PBEsol predicts that wurtzite GaSb (+2% biaxial strain in the (10-10) plane, other dimensions held) has a strain energy per atom of 7.803 meV per atom and a mean in-plane stress σ∥ (positive = tensile) of 2.276 GPa.

MACE-MPA-0 (machine-learned potential) predicts that Co1 Fe1 (Imma) (+1.6% biaxial strain in the (001) plane) has a strain energy per atom of 7.012 meV per atom and a mean in-plane stress σ∥ (positive = tensile) of 5.826 GPa.

r²SCAN gives Ru4GeSi3 (R3) (+4.5% biaxial strain in the (11-20) plane) a strain energy per atom of 62.22 meV per atom and a mean in-plane stress σ∥ (positive = tensile) of 15.35 GPa.

PBEsol gives Ag5 Au4 Sn3 (P3m1) (-2.4% biaxial strain in the (0001) plane) (remark: doubtful) a strain energy per atom of 11.69 meV per atom.